With revPBE+D3(BJ), we obtain for the point defect Bi_Pb in Ca2Au2Pb [P4/mbm, No. 127] (1/6 substitution) a near-Fermi-level density of states (DOS, window half-width ≈ 0.4 eV) of 0.429 states/eV per atom.
Calculations on TiVC2 [R-3m, No. 166] with PBE yield a near-Fermi-level density of states (DOS, window half-width ≈ 0.4 eV) of 0.405 states/eV per atom.
Calculations on the point defect V_Ca⁰ (site 2 of 2) in Ca3LaSi8 [P-4m2, No. 115] (supercell of 24 atoms) with PW91 yield a near-Fermi-level density of states (DOS, window half-width ≈ 0.4 eV) of 0.331 states/eV per atom.
With revPBE, we obtain for cubic Laves phase HfNi2 a near-Fermi-level density of states (DOS, window half-width ≈ 0.4 eV) of 0.762 states/eV per atom.
Calculations on ordered W0.75Mo0.25 [Cmmm, No. 65] with r2SCAN yield a near-Fermi-level density of states (DOS, window half-width ≈ 0.4 eV) of 0.466 states/eV per atom.
Calculations on CuAlSnO4 [Imma] with r2SCAN (remark: doubtful) yield a near-Fermi-level density of states (DOS, window half-width ≈ 0.4 eV) of 0.197 states/eV per atom and a DOS spin polarization near E_F of -52.32 %.
Calculations on GaAl5PAs5 [P3m1, No. 156] with r2SCAN yield a near-Fermi-level density of states (DOS, window half-width ≈ 0.4 eV) of 0.247 states/eV per atom.
Calculations on Au with PBE+D3(BJ) (remark: doubtful) yield a near-Fermi-level density of states (DOS, window half-width ≈ 0.4 eV) of 0.259 states/eV per atom.
Calculations on HfTiSi2 [Pmn21] with PBEsol yield a near-Fermi-level density of states (DOS, window half-width ≈ 0.4 eV) of 0.349 states/eV per atom.
With LDA, we obtain for the point defect V_N⁰ in Hf4Al2CN [P-3m1, No. 164] (supercell of 32 atoms) a near-Fermi-level density of states (DOS, window half-width ≈ 0.4 eV) of 0.447 states/eV per atom.
Calculations on CaRuN2 [R3m, No. 160] with r2SCAN yield a near-Fermi-level density of states (DOS, window half-width ≈ 0.4 eV) of 0.462 states/eV per atom.
With PBEsol, we obtain for Ag3Au [P-3m1] a near-Fermi-level density of states (DOS, window half-width ≈ 0.4 eV) of 0.265 states/eV per atom, a highest Gamma-point phonon wavenumber of the calculated cell of 190.5 1/cm and an enthalpy of mixing ΔH_mix with respect to pure P63/mmc gold and P63/mmc silver of -20.56 meV/atom.
Calculations on a neutral Cr vacancy in TiCrC2 [R-3m] (28-atom cell) with PBEsol yield a near-Fermi-level density of states (DOS, window half-width ≈ 0.4 eV) of 0.494 states/eV per atom.
Calculations on the point defect N_O (next to 2 Ta and 1 W) in TaWO4 [Cmmm, No. 65] (1/16 substitution) with PBEsol yield a near-Fermi-level density of states (DOS, window half-width ≈ 0.4 eV) of 0.439 states/eV per atom.
Calculations on Br substituting for S in HfTiS2Se2 [P-3m1] (25% Br) with LDA yield a near-Fermi-level density of states (DOS, window half-width ≈ 0.4 eV) of 0.422 states/eV per atom.
Calculations on Zn substituting for Hg in LaHg [P4/mmm] (under +3% of biaxial strain in the (001) plane, 1 in 16) with r2SCAN yield a near-Fermi-level density of states (DOS, window half-width ≈ 0.4 eV) of 1.082 states/eV per atom.